{"compound": "C4H6F4O2", "space_group": "P21/c", "method": "r²SCAN+rVV10", "electron density of states mass [m_e]": 1.2, "effective density of conduction states at 300 K [per cm³]": 3.1e+19, "distance to the next conduction band [eV]": 0.51, "hole mass [m_e]": 7.5, "hole density of states mass [m_e]": 17, "effective density of valence states at 300 K [per cm³]": 1.7e+21}